According to DFT (PBEsol), Pd6ZnIn5 (C2/m) (remark: doubtful: it relaxed to a cell whose proportions differ from the given one's by over 8%) has a density of states within about 0.4 eV of the Fermi level of 0.343 states/eV per atom, a shear modulus (Hill average) of 34.45 GPa, a Young's modulus (Hill average) of 95.61 GPa, a Poisson's ratio (Hill average) of 0.388, a longitudinal speed of sound in a polycrystal of 4.194 km/s and a transverse speed of sound in a polycrystal of 1.797 km/s. At the r2SCAN meta-GGA level, the neutral Nb vacancy (V_Nb) (site 3 of 3) in tetragonal intermetallic Nb₅Pt₄Cu (P4/mmm, tetragonal) (40-atom cell) (remark: doubtful) shows a density of states within about 0.4 eV of the Fermi level of 0.709 states/eV per atom. According to r2SCAN meta-GGA, a Co atom occupying a Pd lattice site (Co_Pd) in monoclinic intermetallic La₃Pd₂Ni₇ (C2/m, monoclinic) (1 in 6) has a density of states within about 0.4 eV of the Fermi level of 0.720 states/eV per atom, a spin polarisation near the Fermi level of -11.66 %, a net spin moment of the cell of 2.734 μB and a largest spin moment on one atom of 1.845 μB. At the r2SCAN meta-GGA level, Ti3V2Mo (Cmmm) (remark: not the ground state; doubtful) shows a density of states within about 0.4 eV of the Fermi level of 1.453 states/eV per atom.